Si3CGe2 in P3m1, neutral Cu interstitial, 36-atom cell, from the pure elements | AM05 (remark: doubtful: it includes the strain energy of another functional's geometry) | energy of formation: -0.61 eV
NaPt3B in P6/mmm, hexagonal, neutral vacancy on the Na sublattice (14-fold site), 30-atom cell, from the pure elements | PBEsol | energy of formation: 1.62 eV